{"compound": "LaMnSbO", "space_group": "No. 129", "method": "DFT-r2SCAN", "crystal density [g cm⁻³]": 6.35, "decomposition energy ΔE_d (compound minus competing phases) [meV/atom]": -104, "cohesion energy [eV/atom]": 5.16}
{"compound": "CsCuAl2Te4", "space_group": "No. 40", "method": "DFT-r2SCAN", "ε_∞ (r2SCAN)": 5.87}
{"compound": "ZrNb2C3", "space_group": "No. 139", "method": "anisotropic Eliashberg theory in PBEsol", "superconducting transition temperature from anisotropic Eliashberg theory [K]": 9.3}
{"compound": "V2RuSi", "space_group": "No. 28", "method": "DFT-r2SCAN", "mean atomic volume [Å³ per atom]": 12.8}
{"compound": "monoclinic Cu2SiS3", "system": "gap: HSE06, wavelength: 237, period: 100, width: 30, height: 150", "method": "r²SCAN with the gap of HSE06, with independent particles", "refractive index n of the film at 237 nm": 2.65, "optical constant k of the film at 237 nm": 1.61}
{"compound": "Pb2SnGeTe4", "space_group": "Cm", "system": "(201) surface", "method": "r²SCAN+rVV10", "γ_surf [J/m^2]": 0.38}
{"compound": "Sr18PdTi6Ge2O36", "space_group": "No. 69", "method": "DFT-r2SCAN", "formation energy [eV/atom]": -3.05}
{"compound": "AlB2-type ScB2", "method": "DFT-r2SCAN", "net spin moment [μB per atom]": 0.00}
{"compound": "Cu2Ta4O11", "space_group": "No. 5", "method": "r²SCAN+U", "calculated direct gap E_g^dir [eV]": 2.30}
{"compound": "Rb2KAg9Au6", "space_group": "No. 191", "method": "DFT-r2SCAN", "electrical resistivity at 300 K [μΩ-cm]": 9.3}
{"compound": "Zn2P2S", "space_group": "No. 119", "method": "r²SCANh", "static k value": 9.0}
{"compound": "Re2Os7Pt", "space_group": "No. 187", "method": "DFT-r2SCAN", "crystal density [g cm⁻³]": 22.15, "decomposition energy ΔE_d (compound minus competing phases) [meV/atom]": 44, "cohesion energy [eV/atom]": 7.80, "N(E_F) [per eV per atom]": 0.68}
{"compound": "LiAlSb4O8", "space_group": "P-4b2", "method": "DFT-r2SCAN", "crystal density [g cm⁻³]": 5.32, "decomposition energy ΔE_d (compound minus competing phases) [meV/atom]": -3, "cohesion energy [eV/atom]": 4.57}
{"compound": "Sc17Ti18N36", "space_group": "No. 119", "system": "wavelength: 633, thickness: 10", "method": "DFT-r2SCAN", "a* value": -9, "color coordinate b*": -8, "chroma in the L*a*b* color space": 12, "fraction of incident solar radiation absorbed by a flat surface [%]": 50, "visible light transmittance of a film 10 nm thick [%]": 69, "width of the energy window where the principal components of Re ε differ in sign [eV]": 0.00}
{"compound": "SrCa3Al3Si5", "space_group": "No. 156", "method": "anisotropic Eliashberg theory in r²SCAN", "anisotropic Migdal–Eliashberg critical temperature T_c calculated with r²SCAN [K]": 3.0}
{"compound": "MgNbO3", "space_group": "No. 161", "method": "DFT-HSE06", "site magnetic moment (max.) [μB]": 0.45, "saturation magnetisation μ_0M_s [T]": 0.21, "E(lowest non-FM order) − E(FM) [meV per magnetic atom]": 6}
{"compound": "TbScSe2", "space_group": "No. 12", "method": "DFT-r2SCAN", "formation energy [eV/atom]": -1.91}
{"compound": "NaLi3CuAgSb2", "space_group": "No. 25", "method": "r²SCAN+rVV10", "net spin moment [μB per atom]": 0.00}
{"compound": "Rb6CaF8", "space_group": "No. 225", "method": "DFT-r2SCAN", "formation energy [eV/atom]": -3.14}
{"compound": "GaSbO4", "space_group": "No. 65", "method": "DFT-r2SCAN", "compression modulus [GPa]": 210}
{"compound": "MgTi2WN4", "space_group": "No. 194", "system": "wavelength: 633, thickness: 10", "method": "DFT-PBEsol", "⟨σ_abs⟩/V over the 400–700 nm band for a small sphere in H₂O [μm² per μm³]": 14.8, "⟨σ_abs⟩/V over the 700–1350 nm band for a small sphere in H₂O [μm² per μm³]": 10.6, "avg. imaginary dielectric constant from band-to-band transitions (800–2500 nm)": 18.2}
{"compound": "SrCaSn2O6", "space_group": "No. 146", "method": "DFT-r2SCAN", "crystal density [g cm⁻³]": 5.47, "decomposition energy ΔE_d (compound minus competing phases) [meV/atom]": 41, "cohesion energy [eV/atom]": 5.19}
{"compound": "Ca2AuO3", "space_group": "C2/m", "method": "DFT-HSE06", "calculated direct gap E_g^dir [eV]": 2.36, "bandgap calculated with spin–orbit coupling (SOC) [eV]": 2.20}
{"compound": "RbSnF3", "space_group": "No. 62", "method": "DD-r²SCANH with spin-orbit coupling", "DD-r2SCANH minimum direct gap minus fundamental gap [eV]": 0.07}